DFT results

SrAg2AlSb (I4mm), La(Sr), 1 out of 5
functional: PET-OMAD-S (machine-learned potential)
substitutional energy: -0.54 eV

HfWO5 (Pmma), Mo substituting for W, 1 in 4
functional: PBE
remark: doubtful: it includes the strain energy of another functional's geometry
substitutional energy: 1.09 eV

In2SeS (P-6m2), Bi substituting for Se, 1 in 8
functional: LDA
remark: doubtful: it includes the strain energy of another functional's geometry
substitutional energy: 2.01 eV

Ga4N3P (P3m1), Cd(Ga) (site 2 of 4), 1 out of 16
functional: PBEsol
substitutional energy: 1.01 eV